Rb₂Mg₂AsBi [No. 99]; PET-OMat-S (machine-learned potential); lowest optical phonon at the zone centre (negative if imaginary) 56.53 cm⁻¹